Q: What does r2SCAN-D4//ωB97X-D3(BJ) give for dissociative ionization of gas-phase WCl6 by electron impact to give WCl5⁺ + Cl + 2e⁻ (remark: not checked against measurements)?
A: The thermochemical threshold at 0 K is 10.79 eV.

Q: What does HISS give for C_O in monoclinic hafnium(IV) oxide (O site type: 3 × Hf at mean 2.08 Å, spin polarization 0 μB at q = +4 and 1 μB at q = +3, metastable minimum used for q = +3) (remark: it has rearranged away from the named sites; this method missed its lab check)?
A: The transition level (4+/3+) above E_v is 3.47 eV and the transition level (4+/3+) below E_c is 3.10 eV.

Task: estimate the hybrid DFT (HSE06) result for the P_Si-O_i associate in 4H-carborundum (4H polytype, charge 0, spin 1/2, on the hexagonal site of Si, about Cs symmetry, nucleus: O with 1 C at 1.41 Å and 1 P at 1.59 Å, part of the defect, 1.59 Å from the atom with the most spin) (remark: this charge is never the stable one).
Answer: smallest-magnitude principal value of the ¹⁷O hyperfine tensor -65.9 MHz, oxygen-17 hyperfine interaction tensor eigenvalue with the middle absolute value -66.0 MHz, oxygen-17 hyperfine interaction tensor eigenvalue farthest from zero -70.4 MHz and core-polarisation term of the isotropic ¹⁷O HFCC -0.57 MHz

Q: What does transition-state theory on r2SCAN+rVV10 give for the reaction Mo(NMe2)4 → C8H23MoN4* + H* (by C-H scission; Mo(NMe2)4 = tetrakis(dimethylamido)molybdenum) at a full inhibitor layer of butanethiol (bound by BuSH → C4H9* + S* + ½ H2; 2.7 per nm²), less one molecule per cell, on clean W(110) surface (lateral cell area 1.48 nm², under 10 Pa of gas) (remark: not checked against measurements; an unconfirmed saddle; with estimated vibrations)?
A: The Arrhenius activation energy for reaction from the adsorbed state (250 °C) is 0.58 eV, the log10 of the first-order pre-exponential factor for reaction of the adsorbed species in s⁻¹ at 250 °C is 8.6, the log10 k_fwd (k_fwd in s⁻¹, adsorbed reactant) at 250 °C is 3.0, the log10 k_r (reverse reaction, k_r in s⁻¹) at 250 °C is 3.0 and the log10 of the reactive sticking coefficient at 250 °C is -5.4.